We ran r2SCAN meta-GGA on cubic barium platinum germanide BaPtGe (space group P2₁3, #198) (temperature: 1480, phases: melt) and found that its ρ_liq (1480 K, AIMD) is 7.25 g cm⁻³, its average atomic diffusion coefficient in the melt at 1480 K from ab initio molecular dynamics is 1.9 10⁻⁵ cm²/s and its AIMD DOS at E_F of the melt at 1480 K is 0.50 per eV and atom.